Computed values

* GaInSTe (P-3m1): HSEsol computed bandgap energy 0.47 eV
* C2LaNY2 (P-3m1), +2% biaxial strain parallel to (0001), zero out-of-plane strain: r2SCAN-L computed bandgap energy 0.00 eV
* Rb2S (Fm-3m), on the lattice of K2S: DD-RSH-CAM computed bandgap energy 4.48 eV
* RhSn2 (I4/mcm): WC computed bandgap energy 0.00 eV; vs experiment: band gap 0 eV (C16, a metal, no gap)
* Hg5SeTe4 (R3m): LC-ωPBE computed bandgap energy 3.79 eV
* Cu2Ga2STe3 (C2): r2SCANh computed bandgap energy 1.42 eV
* BiGaF6 (R-3), -1% biaxial strain in the (11-20) plane: DFT-PBEsol computed bandgap energy 4.74 eV
* Cu2PdY3 (P4/mmm): LDA (VWN) computed bandgap energy 0.00 eV
* hafnium germanate (I41/amd), using the HfSiO4 cell parameters: mBJ computed bandgap energy 7.34 eV
* Cd2HgSe2S (Cm): EV93 computed bandgap energy 0.72 eV
* F8K3Rb (Immm): DFT-r2SCAN computed bandgap energy 0.00 eV
* Ta3Tl (P4/mmm), at 3 GPa: GW (G0W0 from PBEsol) computed bandgap energy 0.00 eV
* SrIr2As2 (I4/mmm): OFR2 computed bandgap energy 0.00 eV
* AsBaBiO6 (P312): r2SCAN+D3(BJ) computed bandgap energy 2.26 eV
* methane (C2/c), at 6 GPa: r2SCAN+D3(BJ) computed bandgap energy 8.87 eV
* Lu2MgO4 (Cmce), using the MgLa2O4 cell parameters: DD-PBE0 computed bandgap energy 5.14 eV
* Pb4SSe2Te (Cm), uniaxially strained by +2% along [001]: DFT-HSE06 computed bandgap energy 0.97 eV
* HfO4Sn (Pmn21): DFT-r2SCAN computed bandgap energy 1.96 eV
* Co2STe (P-4m2): DFT-HSE06 computed bandgap energy 0.00 eV
* CuNiSi2Ta (I-4m2): AM05 computed bandgap energy 0.00 eV
* alpha-B (R-3m), +1.2% biaxial strain in the (0001) plane: DFT-HSE06 computed bandgap energy 2.32 eV; vs experiment: unstrained B (phase not stated): band gap 1.6 eV
* H4PbNCl3 (R3): evGW0@r2SCAN computed bandgap energy 4.80 eV
* As2Ca4Cs4PSb (I4mm): SOGGA11-X computed bandgap energy 3.49 eV
* L12 trititanium aluminide (Pm-3m): DFT-HSE06 computed bandgap energy 0.00 eV; vs experiment: Ti3Al (P63/mmc): band gap 0 eV (metallic, no gap)